First-principles data

Ti2Mn3Co in R-3m by r2SCAN meta-GGA → formation energy -0.2 eV per atom
Zr2AgZn16 in R3m by r2SCAN meta-GGA → reflectance (450 nm) 53 %, reflectance (550 nm) 50 %, reflectance (633 nm) 54 %, reflectance (650 nm) 54 %
RbLiYCl5 in C2/c by HSE06 hybrid DFT → computed least direct gap 6.24 eV, computed band gap with spin-orbit coupling 6.23 eV
HfNiCu4 in F-43m by r2SCAN meta-GGA → mean Bader charge (Hf) 1.67 e, mean Bader charge (Ni) -0.34 e, mean Bader charge (Cu) -0.33 e